Computed values

Formula, Space group, Case, Method, Remark, Result
Mo1 S2 Se6 W3, #8, "Nb(W) center (next to 6 Se), 1 in 6", HLE16, doubtful, net μ_spin per cell 0.489 Bohr magnetons; highest spin moment of any atom 0.199 Bohr magnetons
Cr2 Mn1 O8 Te1, #65, "neutral Te(Cr) center, 24-atom cell", HISS, not the ground state, net μ_spin per cell 12 Bohr magnetons; highest spin moment of any atom 2.513 Bohr magnetons
W3MoS4Se2Te2, P3m1, "Cl substituting for S (site 4 of 4), 1 in 16", rVV10, doubtful, net μ_spin per cell 0.236 Bohr magnetons; highest spin moment of any atom 0.034 Bohr magnetons
Ag2 Si1 Te4 Zn1, #82, "I(Te) center, 1 in 20", SCAN+rVV10, -, net μ_spin per cell 1 Bohr magnetons; highest spin moment of any atom 0.199 Bohr magnetons
CuI2O6, P21, "Cr substituting for Cu, 1 in 4", DFT-r2SCAN, -, net μ_spin per cell 5 Bohr magnetons; highest spin moment of any atom 2.545 Bohr magnetons
Cs3 I5 Mn1, #140, "Ra(Cs) center (10-fold site), 1 in 12", AM05, -, net μ_spin per cell 19 Bohr magnetons; highest spin moment of any atom 4.134 Bohr magnetons
Ga1 In1 O6 W1, #113, "Zn(Ga) center, 1 in 4", DFT-PBEsol, doubtful, net μ_spin per cell 0.126 Bohr magnetons; highest spin moment of any atom 0.012 Bohr magnetons
barium tungstate (BaWO4), #15, "Nb(W) center, 1 in 4", DFT (LDA), -, net μ_spin per cell 1 Bohr magnetons; highest spin moment of any atom 0.218 Bohr magnetons
RhTeBr, P3m1, "Pd substituting for Rh, 1 in 9", r2SCAN+rVV10, doubtful, net μ_spin per cell 0.407 Bohr magnetons; highest spin moment of any atom 0.132 Bohr magnetons
Bi2 O5 Sr2, #11, "Ge(Bi) center (site 2 of 2), 1 in 8", optB88-vdW, -, net μ_spin per cell 1 Bohr magnetons; highest spin moment of any atom 0.405 Bohr magnetons
tetragonal strontium molybdate, -, "Al(Mo) center, 1 in 4", DFT-r2SCAN, -, net μ_spin per cell 3 Bohr magnetons; highest spin moment of any atom 0.591 Bohr magnetons
Bi1 Sb1 Sc2 Te6, #1, "Ti(Sc) center (site 2 of 2), 1 in 6", rVV10, -, net μ_spin per cell 1 Bohr magnetons; highest spin moment of any atom 0.817 Bohr magnetons
ZnO, I4cm, "Ni substituting for Zn, 1 in 16", r2SCAN+rVV10, -, net μ_spin per cell 2 Bohr magnetons; highest spin moment of any atom 1.619 Bohr magnetons
Br4 I2 K2 Te1, #12, "neutral I(Te) center, 36-atom cell", SOGGA, -, net μ_spin per cell 1 Bohr magnetons; highest spin moment of any atom 0.220 Bohr magnetons
LiNbO3-type lithium tantalate, -, "Pt(Li) center, 1 in 8", r2SCAN-L, -, net μ_spin per cell 1 Bohr magnetons; highest spin moment of any atom 0.710 Bohr magnetons
Cd1 Mg1 S1 Se1, #156, "Sb(S) center (site 3 of 3), 1 in 9", DFT-r2SCAN, -, net μ_spin per cell 1 Bohr magnetons; highest spin moment of any atom 0.322 Bohr magnetons
C1 Na1 Np1 O5, #31, "neutral Va(O) center (site 4 of 4), 32-atom cell", DFT-PBEsol, -, net μ_spin per cell 8 Bohr magnetons; highest spin moment of any atom 1.524 Bohr magnetons
Cd1 Se3 Zn2, #156, "Cu(Zn) center (site 1 of 2), 1 in 8", B3LYP, doubtful, net μ_spin per cell 0.008 Bohr magnetons; highest spin moment of any atom 0.004 Bohr magnetons
NaBaCoH6, F-43m, "Y substituting for Ba, 1 in 4", DFT-PBEsol, "doubtful: the moment doesn't fit the electron count, so bands are partly filled on this k-mesh", net μ_spin per cell 0.552 Bohr magnetons; highest spin moment of any atom 0.081 Bohr magnetons
K1 P1 Zn1, #194, "Sn(P) center, 1 in 8", DFT-PBEsol, "doubtful: the moment doesn't fit the electron count, so bands are partly filled on this k-mesh", net μ_spin per cell 0.556 Bohr magnetons; highest spin moment of any atom 0.091 Bohr magnetons
wakefieldite (yttrium orthovanadate), -, "Rh(Y) center, 1 in 6", r2SCAN+rVV10, -, net μ_spin per cell 4 Bohr magnetons; highest spin moment of any atom 2.701 Bohr magnetons
Ca2 Co1 Pt3 Si4, #115, "neutral Va(Si) center (site 1 of 3), 30-atom cell", DFT-PBEsol, doubtful, net μ_spin per cell 1.374 Bohr magnetons
Ba2 O6 Ti1 Zr1, #225, "vanadium dopant on a Ti site, 1 in 4", WC, -, net μ_spin per cell 1 Bohr magnetons; highest spin moment of any atom 0.826 Bohr magnetons
TeO3, R-3c, "Ta substituting for Te, 25% Ta", mBEEF, -, net μ_spin per cell 1 Bohr magnetons; highest spin moment of any atom 0.134 Bohr magnetons
Al1 Cr1 Hf1 Ru1, #216, "Mo(Cr) center, 1 in 8", DFT (LDA), "doubtful: the moment doesn't fit the electron count, so bands are partly filled on this k-mesh", net μ_spin per cell 23.3 Bohr magnetons; highest spin moment of any atom 2.744 Bohr magnetons
rhombohedral ScCuO2, -, "Mn(Sc) center, 1 in 13", DFT-PBEsol, -, net μ_spin per cell 4 Bohr magnetons; highest spin moment of any atom 3.461 Bohr magnetons
Ga4Al3P2As5, Cm, "neutral As vacancy (site 5 of 5), 42-atom cell", DFT (LDA), doubtful, net μ_spin per cell 0.000 Bohr magnetons; highest spin moment of any atom 0.000 Bohr magnetons
HgC4N2H4Br2, #12, "neutral Va(C) center, 26-atom cell", mTASK, doubtful: the cell's symmetry or starting geometry may have kept it from a lower structure, net μ_spin per cell 2.001 Bohr magnetons
Cu4 In3 O8 Sc1, #10, "neutral Va(In) center (site 2 of 3), 32-atom cell", GAM, -, net μ_spin per cell 3 Bohr magnetons; highest spin moment of any atom 0.251 Bohr magnetons
Ba2 Li2 S5 Zr1, #12, "Ni(Li) center, 1 in 6", DFT-r2SCAN, -, net μ_spin per cell 1 Bohr magnetons; highest spin moment of any atom 0.917 Bohr magnetons
sodium hexafluoroferrate (Na3FeF6), #14, "neutral Va(F) center (site 1 of 3), 40-atom cell", r2SCAN+rVV10, -, net μ_spin per cell 19 Bohr magnetons; highest spin moment of any atom 4.108 Bohr magnetons
B1 Cu1 S2, #122, "Co(B) center, 1 in 10", DFT-r2SCAN, -, net μ_spin per cell 2 Bohr magnetons; highest spin moment of any atom 2.023 Bohr magnetons